Simulation summary

When half-Heusler HoPtSb is calculated with r2SCAN, the mean density of states in a window of roughly ±0.4 eV centred on EF is 1.582 states/eV per atom, the DOS spin polarization near EF is -80.70 % and the largest local spin magnetic moment μ_spin is 3.644 μB.